Calculated properties

bare Rh(111), band of the N-N stretch of NH2 bonded to N and Rh (mixed with the wag of NH2 bonded to N and Rh; one mode per cell) at the reacting site after the step N2H4 → NHNH2* + H* (N2H4 dissociates at a bond to H), 1.0 nm² cell; GGA-PBEsol (remark: such values missed their lab check in r2SCAN+rVV10; the product may have lower forms); harmonic wavenumber: 913 cm-1
the gas-phase silylation NbH3Cp2 + SiH4 → NbH3(SiH3)Cp + CpH; r2SCAN-D4 on a saddle from the learned potential OrbMol-v2 (remark: not checked against measurements; DFT didn't confirm this saddle); transition-state electronic energy relative to the separated reactants (singlet path): 215.9 kJ/mol
Hf(HCl)Cp2NCl adsorbed on Hf/N-terminated HfN(100); rev-vdW-DF2 (remark: some starts fell apart, so it may be short-lived); longest Hf-Cl bond length within the adsorbate: 3.06 Å; Cl-H bond length within the adsorbate: 1.37 Å; Hf-N bond length within the adsorbate: 1.88 Å
amorphous indium gallium oxide with an atomic In:Ga ratio of 1:1, In atom (bonded to 5 O; 2.58 Å from the defect) at interstitial H (charge +1; as a hydroxyl; nearest metals In at 2.4 Å, Ga at 2.4 Å, Ga at 2.5 Å, In at 2.6 Å and In at 3.8 Å); LAK on r2SCAN geometries (remark: such values missed their lab check, which had only other elements; a learned potential made the glass); quadrupole coupling C_Q of ¹¹⁵In: 180 MHz
amorphous multicomponent oxide with In, Ga and Zn cations in a mole ratio of 2:3:1, O atom (bonded to 1 In and 2 Ga; 3.53 Å from the defect) at an O vacancy holding one H (charge -1; as H on metal; the missing O was bonded to 2 In, 1 Ga and 1 Zn; nearest metals In at 2.1 Å, Zn at 2.1 Å, Ga at 2.3 Å, In at 2.9 Å and Ga at 3.4 Å); r²SCAN (remark: such values missed their lab check; a learned potential made the glass; it may ionize in a larger cell; metals trap two of the electrons, and in HSE06 such forms are almost never as stable as charge +1); quadrupole coupling C_Q of ¹⁷O: 4.68 MHz; field-gradient asymmetry η: 0.32
a single Cr adatom on monolayer MoSe2; HSE06//r2SCAN+rVV10 (remark: the same calculation in r2SCAN+rVV10 missed its lab check on barriers); hopping diffusion barrier in the easiest direction: 0.146 eV
c-BN, Be at an interstitial site (Be(i)), ground-state configuration along the migration path; GGA-PBEsol (remark: not checked against measurements); relaxation volume (charge +2, Fermi level at the valence band top): 6.8 Å³; relaxation volume (charge +2, Fermi level at the conduction band bottom): 7.6 Å³
cubic Si (Fd-3m, #227), Zr_i at the Frank partial (vacancy type), Burgers vector 1/3⟨111⟩, line along ⟨110⟩, fault plane (111), core structure: 5/7 ring, with every atom fourfold, one defect per 15.4 Å of line; r²SCAN (remark: this method missed its lab check); binding energy to the dislocation (positive if they attract, Fermi level at mid-gap, charge 0 at the core and +1 in the bulk): 1.81 eV; binding energy to the dislocation (positive if they attract, charge +1): 1.59 eV; binding energy to the dislocation (positive if they attract, charge 0): 2.07 eV